We ran DFT-r2SCAN on tetragonal Ge2 Hf2 V1 in P4/mbm and found that its density is 10.71 g/cm^3, its mean distance to the closest neighbouring atom is 2.594 angstrom, its cell length a is 6.714 angstrom, its cell length c is 3.808 angstrom and its ⟨d⟩ from the V site to its 4 NNs is 2.620 angstrom.
We ran DFT-PBEsol on tetragonal Bi1 Lu4 S4 Sb1 in P4/mmm and found that its density is 7.792 g/cm^3, its mean distance to the closest neighbouring atom is 2.786 angstrom, its cell length a is 4.356 angstrom, its cell length c is 13.02 angstrom and its ⟨d⟩ from the Lu site to its 4 NNs is 2.585 angstrom.
We ran DFT-PBEsol on tetragonal Mg1 S3 Zn2 in I-4m2 and found that its density is 3.424 g/cm^3, its mean distance to the closest neighbouring atom is 2.348 angstrom, its cell length a is 3.849 angstrom, its cell length c is 16.44 angstrom and its ⟨d⟩ from the S site to its 4 NNs is 2.363 angstrom.
When cubic Be1 Hg3 S4 in P-43m is calculated with DFT-r2SCAN, the density is 6.788 g/cm^3, the mean distance to the closest neighbouring atom is 2.302 angstrom, the cell length a is 5.654 angstrom and the ⟨d⟩ from the Hg site to its 4 NNs is 2.566 angstrom.